{"compound": "TiPbCSn", "space_group": "Pmm2", "method": "DFT (PBEsol)", "density [g/cm³]": 7.584, "mean distance to the nearest neighbour [Å]": 2.349, "lattice constant a [Å]": 3.336, "lattice constant b [Å]": 3.338, "lattice constant c [Å]": 7.585, "mean distance from the Pb site to its 2 nearest neighbours [Å]": 2.250}